DFT results

Q: What does RS-DDH give for AlSbSe (space group P21/m) (on the lattice of AlAsSe)?
A: The theoretical band-gap energy is 1.15 eV.

Q: What does TASK give for hexagonal MgCdZnSe₃ (space group P6₃mc) (at 6 GPa)?
A: The theoretical minimum direct energy gap is 2.817 eV.

Task: estimate the rev-vdW-DF2 result for trigonal TiSnS₂Se₂ (space group P-3m1).
Answer: incompressibility 35 GPa

Q: What does sX-LDA give for orthorhombic ScAgSe₂ (space group P2₁2₁2₁)?
A: The theoretical minimum direct energy gap is 1.670 eV.